vdW-DF-cx gives a (100)-oriented surface of CaPd₂GaGe [#129] (slab thickness = 4.2 Å) (remark: doubtful: it includes the strain energy of another functional's geometry) a surface formation energy of 1.22 J/m2.

PET-OMAD-S (machine-learned potential) predicts that a (100)-oriented surface of LaSc₂Ga₂ [#139] (slab thickness = 4.4 Å) has a surface formation energy of 0.97 J/m2.

PBEsol+D3(BJ) predicts that a (112̄0)-oriented surface of ordered ZnS₀.₂₅Se₀.₇₅ [#156] (slab thickness = 3.9 Å) (remark: doubtful: it includes the strain energy of another functional's geometry) has a surface formation energy of 0.62 J/m2.

r²SCAN gives the (100) surface of PtNi6Zn2 [C2/m] (11.3 Å film) a surface formation energy of 1.92 J/m2.

r2SCAN+SOC predicts that a (110)-oriented surface of RuPt₈ [#139] (slab thickness = 5.9 Å) (remark: doubtful: it includes the strain energy of another functional's geometry) has a surface formation energy of 1.94 J/m2.

SevenNet-l3i5 (machine-learned potential) gives a (112̄0)-oriented surface of Hf₄C₂AsS [#187] (slab thickness = 6.7 Å) a surface formation energy of 1.66 J/m2.

HSE gives a (100)-oriented surface of alpha-cristobalite germanium dioxide [#92] (slab thickness = 7.5 Å) a surface formation energy of 0.42 J/m2.

r²SCAN predicts that a (001)-oriented surface of V₅Se₂S₂ [#12] (slab thickness = 19.3 Å) has a surface formation energy of 0.70 J/m2.

MACE-MPA-0 (machine-learned potential) gives the (0001) surface of Ti4Ir2Co [R-3m] (13.8 Å film) a surface formation energy of 1.59 J/m2.

GGA-PBEsol gives a (010)-oriented surface of Ti₃MoC₄ [#12] (slab thickness = 4.6 Å) a surface formation energy of 3.74 J/m2.

GGA-PBEsol predicts that a (110)-oriented surface of Y₅PdCu₄ [#123] (slab thickness = 7.3 Å) has a surface formation energy of 1.24 J/m2.

GGA-PBEsol predicts that a (110)-oriented surface of NiVO₄ [#15] (slab thickness = 13.6 Å) has a surface formation energy of 0.70 J/m2.